Calculated properties

We ran HSE06 on the yttrium scandium nitride YScN2 (P4/mmm) (1 + 1 superlattice) and found that its harmonic mean of the directional hole effective masses is 0.354 mₑ.
When Cd2SiGeN4 (I-4) (1 + 1 superlattice) is calculated with LDA, the harmonic mean of the directional hole effective masses is 1.042 mₑ.
We ran r²SCAN on 3C-SiC and found that its harmonic mean of the directional hole effective masses is 0.477 mₑ. In experiments on it, the hole mass is 0.45 m_e (3C).
When Li2Au2SeS (Amm2) (1 + 1 superlattice) is calculated with rSCAN, the harmonic mean of the directional hole effective masses is 0.491 mₑ.
When K2Al2SeS3 (Cm) is calculated with r²SCAN, the harmonic mean of the directional hole effective masses is 0.731 mₑ.
When the nickel platinum oxide NiPtO4 (P-3m1) (1 + 1 superlattice) is calculated with r2SCAN+rVV10, the harmonic mean of the directional hole effective masses is 2.395 mₑ.
When SrY2Se2S2 (P2) (2 + 2 superlattice) is calculated with WC, the harmonic mean of the directional hole effective masses is 0.631 mₑ.
We ran PBEsol on CsKBa2Sb2 (P-3m1) (1 + 1 superlattice) (remark: doubtful: the gap is so narrow that the bands may be inverted) and found that its harmonic mean of the directional hole effective masses is 0.151 mₑ.
We ran PBEsol on the sodium aluminum telluride NaAlTe2 (P-3m1) and found that its harmonic mean of the directional hole effective masses is 0.362 mₑ.
When Ba2Ca2SeSTe2 (P-1) (2 + 2 superlattice) is calculated with PBEsol, the harmonic mean of the directional hole effective masses is 0.399 mₑ.
We ran PBEsol on ordered Hf0.5Zr0.5O2 (P21) (2 + 2 superlattice) (remark: doubtful) and found that its harmonic mean of the directional hole effective masses is 3.080 mₑ.
We ran PBEsol on ordered Sr0.5Ca0.5O (R-3m) (1 + 1 superlattice) and found that its harmonic mean of the directional hole effective masses is 0.809 mₑ, its G_VRH is 66.86 GPa, its E_VRH is 164.9 GPa, its Poisson's ratio (Hill) is 0.233, its isotropic aggregate V_P is 6.644 km/s and its polycrystalline shear wave velocity is 3.920 km/s.
When Sn2Sb2O4ICl (Amm2) is calculated with HSE06, the harmonic mean of the directional hole effective masses is 2.151 mₑ.
We ran GLLB-SC on Ba2HFI2 (P-4m2) (1 + 1 superlattice) (remark: doubtful) and found that its harmonic mean of the directional hole effective masses is 2.122 mₑ.
We ran HSE06 on the cesium potassium niobium nitride CsKNb2N4 (F-43m) (remark: doubtful) and found that its harmonic mean of the directional hole effective masses is 0.490 mₑ.
We ran r²SCAN on MgZnC2N4 (R-3m) (1 + 1 superlattice) and found that its harmonic mean of the directional hole effective masses is 1.278 mₑ.
When LiHg2InSe2S2 (P-4) (2 + 2 superlattice) is calculated with TASK, the harmonic mean of the directional hole effective masses is 0.460 mₑ.
We ran r²SCAN on cubic KTaO3 (remark: doubtful) and found that its harmonic mean of the directional hole effective masses is 1.476 mₑ.
When SrLaLiSTe2 (Cmcm) is calculated with PBEsol, the harmonic mean of the directional hole effective masses is 0.418 mₑ.
When Li3AgH4Se2S2 (P2) (2 + 2 superlattice) is calculated with LMBJ, the harmonic mean of the directional hole effective masses is 2.124 mₑ.
When the sodium strontium calcium antimonide Na2SrCaSb2 (P-4m2) (2 + 2 superlattice) is calculated with PBEsol (remark: doubtful), the harmonic mean of the directional hole effective masses is 3.247 mₑ.
We ran LDA on Tl2Ag2SeS (P4mm) (1 + 1 superlattice) (remark: doubtful: the gap is so narrow that the bands may be inverted) and found that its harmonic mean of the directional hole effective masses is 0.620 mₑ.
We ran PBEsol on the lanthanum aluminum telluride LaAlTe2 (Pm) and found that its harmonic mean of the directional hole effective masses is 0.120 mₑ, its G_VRH is 35.27 GPa, its E_VRH is 87.19 GPa, its Poisson's ratio (Hill) is 0.236, its isotropic aggregate V_P is 4.055 km/s and its polycrystalline shear wave velocity is 2.383 km/s.
When In3Ga3P4As2 (C222) (2 + 2 superlattice) is calculated with r²SCAN, the harmonic mean of the directional hole effective masses is 0.175 mₑ.
When LiNbO3-type MgTiO3 (R3c) is calculated with optB88-vdW, the harmonic mean of the directional hole effective masses is 1.853 mₑ.
We ran PBEsol on CsAlBiH (P3m1) and found that its harmonic mean of the directional hole effective masses is 0.110 mₑ, its G_VRH is 14.57 GPa, its E_VRH is 36.44 GPa, its C11 is 58.90 GPa, its C12 is 18.56 GPa and its C13 is 12.25 GPa.
When Cs2Pb2AsP (R3m) (1 + 1 superlattice) is calculated with TASK, the harmonic mean of the directional hole effective masses is 0.683 mₑ.
When ZnCN2 (R-3m) is calculated with r2SCAN+D3(BJ) (remark: doubtful), the harmonic mean of the directional hole effective masses is 0.881 mₑ.
When Sr3CaCuAgSb2 (Pm) (2 + 2 superlattice) is calculated with r²SCAN (remark: doubtful), the harmonic mean of the directional hole effective masses is 0.081 mₑ.
We ran PBEsol on GeC (Cmmm) (remark: doubtful: the gap is so narrow that the bands may be inverted) and found that its harmonic mean of the directional hole effective masses is 0.070 mₑ.
When Na2SrSeS (P3m1) (1 + 1 superlattice) is calculated with PBEsol (remark: doubtful), the harmonic mean of the directional hole effective masses is 0.812 mₑ.
When ordered Sn0.5Ge0.5S (Pmc21) (1 + 1 superlattice) is calculated with r2SCAN+rVV10, the harmonic mean of the directional hole effective masses is 0.562 mₑ.